DFT results

Formula & Symmetry & System & Method & Remark & Result \\
\hline
NaCeOsH6 & F-43m & at 8 GPa & PET-OMat-S (machine-learned potential) & without LO-TO splitting & highest Γ-point phonon frequency 1878 cm^-1 \\
BrIOSr$_2$ & C2/m & - & r²SCAN & - & electron effective mass m* 0.36 m0 \\
ZnAlGaSe$_{4}$ & I$\bar{4}$, No. 82 & - & LDA & - & bulk elastic modulus 47 GPa \\
PdRhIn$_{2}$ & Fm$\bar{3}$m, No. 225 & - & PET-OMAD-S (machine-learned potential) & - & V/N 16.6 Å³ per atom \\
ordered Rb$_{0.8}$K$_{0.2}$H & R$\bar{3}$m, No. 166 & -3% equibiaxial strain in (0001), other strain components zero & DSH & - & calculated bandgap energy 5.76 eV \\
B19 WIr & - & biaxially strained by -0.8% in the (001) plane & r²SCAN & - & maximum distance from W to its first-shell neighbors 2.808 Å; (001) out-of-plane strain 0.554 % \\
B2 NiMn & Pm-3m & +4.5% uniaxial strain along [001] & HSE06 & - & density of electronic states g(E) within roughly 0.2 eV on either side of the Fermi level 0.128 states/eV per atom; spin polarization near the Fermi level 99.88 %; highest spin moment of any atom 4.088 μ_B; strain energy E$_{s}$ 9.594 meV/atom; longitudinal stress in uniaxial tension (+) or compression (−) 5.755 GPa \\
RbCsMgBrCl$_{3}$ & I4mm, No. 107 & - & r²SCAN & - & ρ$_{calc}$ 3.229 g/cc; mean nearest-neighbour distance 2.819 Å; lattice parameter along the a axis 5.062 Å; cell length c 17.22 Å; mean Cl NN distance 2.516 Å; mean Br NN distance 2.717 Å \\
ZrCuIn2 & P4/mmm & - & LAK & doubtful: it includes the strain energy of another functional's geometry & formation energy -0.22 eV per atom \\
SrCaIr4Ge4 & Cmmm & - & PET-OMAD-S (machine-learned potential) & - & bulk elastic modulus 117 GPa \\
Hf$_{2}$WAu & Cmmm, No. 65 & - & r2SCAN+D3(BJ) & - & V/N 18.6 Å³ per atom \\
MgHg$_{3}$Se$_{2}$Te$_{2}$ & Cmm2, No. 35 & - & PBEsol & - & calculated bandgap energy 0.00 eV \\